Within r2SCAN, Be11Ni2 (space group I-43m) is found to have a heat of formation of -0.23 eV/atom. VGd (space group P21/c) was studied in r2SCAN, where its heat of formation equals 0.06 eV/atom.